Calculated properties

Task: estimate the DFT (PBE) result for shandite-type Ni3S2Sn2 (5 GPa).
Answer: DOS near EF (about ±0.2 eV) 0.549 states/eV per atom

Task: estimate the r2SCAN meta-GGA result for antiperovskite Sc3InC in Pm-3m.
Answer: DOS near EF (about ±0.2 eV) 0.102 states/eV per atom